Formula, Case, Method, Ground-state Bader charge of Ta [e], "Bader charge on core-ionised Ta, counting the hole's positive charge [e]"
clean (110) surface of tantalum, "surface Ta atom (bonded to 10 Ta, and to N of the adsorbate; 0.3 Å above the adsorbate-free surface's top heavy atom) beside intact adsorbed SiMe3(NMe2), surface coverage 0.81 nm⁻²", r2SCAN on r2SCAN+rVV10 geometries, 0.20, -0.48